Calculated properties

With PBEsol on r2SCAN geometries, we obtain for Hf_Ru in ruthenium aluminide (RuAl) [Pm-3m] (chemical potentials bounded by the elemental phases or spontaneous vacancy formation, competing compounds not considered) (remark: not checked against measurements) a dissolution energy of Hf from bulk Hf (Ru-rich) of 0.39 eV and a dissolution energy of Hf from bulk Hf (Al-rich) of -0.86 eV.
Calculations on tantalum-doped rutile GeO2 (P42/mnm), 2.08% Ge-site substitution, 7.5×10²⁰ cm⁻³ (without spin-orbit coupling, periodic arrangement of neutral dopant atoms, undoped bulk r2SCAN cell dimensions) with r²SCAN (remark: not checked against measurements; dopant states pin the Fermi level, so the carrier count is an estimate) yield a dopant scattering strength for electrons 1.07 eV from the band edge at scattering vector 0.62 Å⁻¹, as rms matrix element times cell volume of 16 eV Å³.